1. silicon–oxygen bond rupture in a cluster model of P2O5–SiO2 glass, SiF3-OPO(OH)2, through acid hydrolysis with the H3O⁺ ion in aqueous media, 3 extra explicit H2O, [etchant] = 1 M, associative pathway: ωB97M-V/SMD//B3LYP-D4 (remark: this method missed its lab check; probably too high, as the hydronium must stay beside the bond) Gibbs free energy at 25 °C of adduct intermediate Int1 referenced to the infinitely separated reactants 6.5 kJ mol⁻¹
2. wet-etch step in which H2SO4 in water breaks the Ga-As bond of the GaAs cluster model Ga(OH)2(H2O)-AsH2, via initial addition of the incoming ligand to the metal, 1 M etchant as a preformed complex, 3 added explicit waters: LC-ωPBE-D3(BJ)/SMD//B3LYP-D4 (remark: this method missed its lab check; includes the metal's uptake of water; the metal may hold too few waters) ΔG_INT1 vs. separate reactants (bond unbroken, no new ligand other than H2O on the metal, 25 °C) -24.9 kJ mol⁻¹
3. aqueous cleavage of the Si-H bond of SiH(CH3)2-H (a cluster model of hydrogen-rich SiC or SiCO) by F⁻, 3 extra explicit H2O, [etchant] = 1 M, associative pathway: DLPNO-CCSD(T)/CBS//B3LYP-D4 plus ωB97M-V/SMD solvation (remark: this method missed its lab check; a structure keeps a stray imaginary mode) Gibbs free energy at 25 °C of adduct intermediate Int1 referenced to the infinitely separated reactants 89.7 kJ mol⁻¹
4. the aqueous cleavage of the Mo-O bond of MoO2(OH)-OMoO2OH (a cluster model of MoO3) by H2PO4⁻, 3 further explicit waters, etchant at 1 mol/L, a path on which the metal first binds the new group: ωB97M-V/C-PCM//B3LYP-D4 (remark: this method missed its lab check; includes the metal's uptake of water; the metal may hold too few waters; forms with a further bridge, which can be much lower, were left out) relative free energy ΔG of IM1 at 25 °C (bond still intact, new ligand other than water at the metal centre, separated reactants taken as zero) -68.2 kJ mol⁻¹, ΔG‡(TS2, H transfer) measured from the separated reactants at 25 °C -38.5 kJ mol⁻¹, Gibbs energy of the 2nd intermediate with respect to the infinitely separated reactants at 25 °C (bond retained, new group other than water coordinated to the metal) -71.5 kJ mol⁻¹, ΔG(TS3, Mo–O cleavage) vs. separated reactants at 25 °C -36.9 kJ mol⁻¹
5. aqueous cleavage of the Si-As bond of SiF3-AsH2 (a cluster model of arsenic-doped silicon) by F⁻, 3 extra explicit H2O, [etchant] = 1 M, associative pathway: DLPNO-CCSD(T)/CBS//B3LYP-D4 plus ωB97M-V/SMD solvation (remark: this method missed its lab check) Gibbs free energy at 25 °C of adduct intermediate Int1 referenced to the infinitely separated reactants -16.4 kJ mol⁻¹, relative free energy of TS2 at 25 °C (Si-O bond formation, separated reactants taken as zero) 8.2 kJ mol⁻¹, Gibbs energy ΔG of the 2nd intermediate (addition complex) relative to the infinitely separated reactants at 25 °C 0.7 kJ mol⁻¹, ΔG of TS3 vs. separated reactants (Si-As bond breaking, 2 H transfers, 25 °C) 31.8 kJ mol⁻¹, relative Gibbs energy of the post-reaction complex (25 °C, separated reactants as zero) -100.4 kJ mol⁻¹
6. wet chemical oxidation of the Ge-Si bond in SiGe (cluster model GeH2F-SiH3) by HO2⁻ in water, extra explicit H2O: 3, etchant: 1 mol/L, reaction type: multistep oxidation: LC-ωPBE-D3(BJ)/SMD//B3LYP-D4 (remark: this method missed its lab check) Gibbs free energy at 25 °C of adduct intermediate Int1 referenced to the infinitely separated reactants 18.9 kJ mol⁻¹, ΔG_INT2 vs. infinitely separated reactants, intact bond, 25 °C 9.9 kJ mol⁻¹, G(Int3) − G(separated reactants), bond broken, nothing in its place, 25 °C 21.3 kJ mol⁻¹, Gibbs energy of the fourth transition state relative to the separated reactants (Ge-O forms and O-O breaks, 25 °C) 52.1 kJ/mol, relative Gibbs energy of the post-reaction complex (25 °C, separated reactants as zero) -461.0 kJ mol⁻¹